crystal & case & functional & remark & isotropic ⁶⁷Zn hyperfine coupling [MHz] & principal ⁶⁷Zn hyperfine value (smallest in size) [MHz] & principal ⁶⁷Zn hyperfine value (middle in size) [MHz] & principal ⁶⁷Zn hyperfine value (largest in size) [MHz] \\
\hline
amorphous InGaZnO4 (cooled at 270 K/ps) & Zn atom (neighbours O at 1.94, 2.07 and 2.08 Å; nearest metal In at 2.82 Å; 1.66 Å from the defect) with the most spin in its sphere at an O vacancy with one H 3.0 Å away (charge 0; as H on metal; the missing O was bonded to 1 In, 1 Ga and 1 Zn; the metals nearest to the vacant site are Zn at 1.7 Å, In at 2.1 Å, Ga at 2.5 Å, Zn at 3.2 Å and Zn at 3.5 Å) & DFT-r2SCAN & not checked against measurements; a learned potential made the glass; the isotropic part lacks core polarization; this form is never the stable one in HSE06 & 401 & 390 & 392 & 421 \\
a-GaZnO (Ga:Zn = 2:1) & Zn atom (neighbours O at 1.90, 2.00, 2.02 and 2.09 Å; nearest metal Zn at 2.80 Å; 4.15 Å from the defect) at an O vacancy holding two H (charge +1; as H2; the missing O was bonded to 2 Ga and 2 Zn; nearest metals Ga at 2.2 Å, Ga at 2.3 Å, Zn at 2.3 Å, Zn at 2.4 Å and Zn at 3.4 Å) & HSE06 on r2SCAN geometries & not checked against measurements; a learned potential made the glass; the isotropic part lacks core polarization; this form is never the stable one in HSE06 & 8.8 & 8.5 & 8.6 & 9.4 \\
amorphous multicomponent oxide with In, Ga and Zn cations in a mole ratio of 5:1:6 & Zn atom (neighbours O at 1.90, 1.98 and 2.01 Å; nearest metal Zn at 2.72 Å; 1.9 Å from the defect) with the most spin in its sphere at an O vacancy with one H 4.0 Å away (charge 0; as H on metal; the missing O was bonded to 4 Zn; the metals nearest to the vacant site are Zn at 1.7 Å, Zn at 1.9 Å, Zn at 2.0 Å, In at 2.5 Å and Zn at 3.2 Å) & LAK on r2SCAN geometries & not checked against measurements; a learned potential made the glass; it may ionize in a larger cell; the isotropic part lacks core polarization; this form is never the stable one in HSE06 & 257 & 246 & 248 & 279 \\
amorphous In-Zn oxide (In:Zn = 1:5) & Zn atom (neighbours O at 1.87 and 1.98 Å; H at 1.75 Å; nearest metal Zn at 2.47 Å; 1.65 Å from the defect) at an O vacancy holding one H (charge 0; as H on metal; the missing O was bonded to 1 In and 3 Zn; nearest metals Zn at 1.7 Å, Zn at 2.0 Å, Zn at 2.2 Å, In at 2.7 Å and Zn at 3.2 Å) & HSE06 on r2SCAN geometries & not checked against measurements; a learned potential made the glass; the isotropic part lacks core polarization & 138 & 125 & 126 & 164 \\
amorphous multicomponent oxide with In, Ga and Zn cations in a mole ratio of 1:4:1 & Zn atom (neighbours O at 1.92, 1.95 and 2.03 Å; nearest metal Ga at 2.56 Å; 2.07 Å from the defect) at an O vacancy with one H 3.7 Å away (charge 0; as H on metal; the missing O was bonded to 3 Ga; the metals nearest to the vacant site are Ga at 1.5 Å, Zn at 2.1 Å, Ga at 2.6 Å, Ga at 3.1 Å and In at 4.0 Å) & LAK on r2SCAN geometries & not checked against measurements; a learned potential made the glass; the isotropic part lacks core polarization; this form is never the stable one in HSE06 & 250 & 233 & 239 & 277 \\
amorphous multicomponent oxide with In, Ga and Zn cations in a mole ratio of 1:1:2 & Zn atom (neighbours O at 1.96 and 2.01 Å; H at 1.63 Å; nearest metal Zn at 2.64 Å; 1.63 Å from the defect) at an O vacancy with one H 2.1 Å away (charge 0; as H on metal; the missing O was bonded to 1 In, 1 Ga and 2 Zn; the metals nearest to the vacant site are Zn at 1.6 Å, Zn at 1.9 Å, In at 2.2 Å, Ga at 3.0 Å and Ga at 3.5 Å) & LAK on r2SCAN geometries & not checked against measurements; a learned potential made the glass; it may ionize in a larger cell; the isotropic part lacks core polarization; this form is never the stable one in HSE06 & 170 & 157 & 157 & 195 \\